Simulation summary

Crystal  Symmetry  Case  Theory  Result
Ca2CuInO3S  P4/nmm, No. 129  keeping the Sr2CuInO3S lattice  DFT (r2SCAN)  median optical transition energy E_med 6.185 eV
Ga2Al3P5  Cm, No. 8  +0.75% [100] uniaxial strain  DFT (PBEsol)  median optical transition energy E_med 4.521 eV; energy relative to the unstrained structure 0.489 meV per atom; uniaxial stress (+ tensile, − compressive) 1.086 GPa
B4BiAsSb2  Amm2, No. 38  (001) in-plane biaxial strain of -0.8%  LAK  median optical transition energy E_med 5.246 eV
Ca4GaTaO8  Cmmm  -  DFT (PBEsol)  median optical transition energy E_med 7.806 eV
BiSeCl  P2_1/m, No. 11  -  HSE06+BSE  median optical transition energy E_med 3.935 eV
ZnN6  C2  at 2 GPa  vdW-DF2  median optical transition energy E_med 5.646 eV
MgHgGe2P4  I-4, No. 82  -2.4% [001] uniaxial strain  LAK  median optical transition energy E_med 4.499 eV
chalcopyrite AgAlSe2  -  -1% [001] uniaxial strain  DFT (PBEsol)  median optical transition energy E_med 4.921 eV; energy relative to the unstrained structure 0.229 meV per atom; uniaxial stress (+ tensile, − compressive) -0.289 GPa
GeZrF6  Cmme, No. 67  -  HSE06+BSE  median optical transition energy E_med 7.434 eV
NaCdF3  Pm-3m, No. 221  -  DFT-LDA  median optical transition energy E_med 10.29 eV
Ca5B3O9F  Cm, No. 8  applied [100]–[010] shear of +6.75%  DFT (PBEsol)  median optical transition energy E_med 10.14 eV; energy relative to the unstrained structure 7.382 meV per atom; shear stress τ 2.814 GPa
N  Immm  at 3 GPa  r2SCAN+D3(BJ)  median optical transition energy E_med 11.21 eV
Sr2SnO4  P42/ncm  -  BEEF-vdW  median optical transition energy E_med 8.145 eV
InAlCl6  C2, No. 5  under uniaxial strain of +1.5% in the [100] direction, other dimensions fixed  r2SCAN+D3(BJ)  median optical transition energy E_med 10.06 eV; energy relative to the unstrained structure 0.675 meV per atom; uniaxial stress (+ tensile, − compressive) 0.838 GPa
KCN  Cc, No. 9  at 1.5 GPa  HSE06+BSE  median optical transition energy E_med 9.902 eV
Ba3V2O8  R-3m, No. 166  -0.5% [1-100] uniaxial strain  DFT (PBEsol)  median optical transition energy E_med 7.433 eV; energy relative to the unstrained structure 0.141 meV per atom; uniaxial stress (+ tensile, − compressive) -0.404 GPa
Na2HCl  P4/mmm, No. 123  -  PBEsol+D3  median optical transition energy E_med 6.994 eV
Pb4GeS5  I4, No. 79  (001) in-plane biaxial strain of -2.4%  DFT (r2SCAN)  median optical transition energy E_med 3.200 eV; energy relative to the unstrained structure 14.33 meV per atom; mean biaxial stress (tension positive) -3.775 GPa
SiI4  I-43m, No. 217  -  r2SCAN+D4  median optical transition energy E_med 7.306 eV
Ag2HgSiS4  Pmn2_1, No. 31  -  DFT (PBEsol)  median optical transition energy E_med 4.696 eV; harmonic average of the effective mass of holes over crystal directions 0.796 m_e
Pb3CdS4  P-43m  -  DFT (r2SCAN)  median optical transition energy E_med 4.708 eV
Cu2CdSiS4  I-42m  -  DFT (r2SCAN)  median optical transition energy E_med 5.773 eV
cubic LaAlO3  Pm-3m  -  DFT (PBEsol)  median optical transition energy E_med 8.638 eV
In3AsS3  Cm, No. 8  -  DFT (r2SCAN)  median optical transition energy E_med 5.053 eV